First-principles data

When O on I's site in α-BeI2 in Ibam (in equilibrium with the phases into which the crystal would decompose) is calculated with r2SCAN+rVV10 with HSE06 band edges (remark: further charges may be stable), the formation energy with Fermi level at valence band top (charge 0) is 3.05 eV and the formation energy with Fermi level at valence band top (charge -1) is 4.90 eV.
When the point defect H(i) in Au1 Cu1 Ga2 O4 in P-6m2, no. 187 is calculated with r2SCAN with HSE06 band edges, the unpaired electrons (charge +1) is 0.00 and the unpaired electrons (charge 0) is 1.
We ran r2SCAN+rVV10 on Ag1 Al1 Hg2 Te4(001) in I-42m, no. 121 (half a layer of Hg termination above 2 Te) and found that its surface energy is 0.25 J/m2.
When a nearest-neighbor Li(Ga)–Hf(Ga) pair in monoclinic Ga2O3 is calculated with r²SCAN, the binding energy (positive if they attract) (Hf_Ga(+1) + Li_Ga(+1) → Hf_Ga–Li_Ga(+2)) is -0.19 eV, the binding energy (positive if they attract) (Hf_Ga(+1) + Li_Ga(0) → Hf_Ga–Li_Ga(+1)) is 0.16 eV, the binding energy (positive if they attract) (Hf_Ga(+1) + Li_Ga(-1) → Hf_Ga–Li_Ga(0)) is 0.76 eV and the binding energy (positive if they attract) (Hf_Ga(+1) + Li_Ga(-2) → Hf_Ga–Li_Ga(-1)) is 1.17 eV.